## Na₂GeO₃ in Cmc2₁, no. 36, +2.25% biaxial strain in the (001) plane, other dimensions held
r²SCAN+D3(BJ) results
mean electron mass: 0.43 m_e